Simulation summary

MoSe2 (2H polytype, P63/mmc) containing 5.0×10²⁰ Cl atoms per cm³ on 1.56% of its Se lattice sites, bulk layered material, dopants in the neutral charge state, periodically repeated, pristine-host r2SCAN+rVV10 cell, 3m point symmetry at the dopant site, without SOC | LAK on r2SCAN+rVV10 geometries (remark: the same calculation in HSE06 missed its lab check; another form is close in energy, and other methods may prefer it) | theoretical change in the gap between the host-like VBM and CBM on doping: -0.052 eV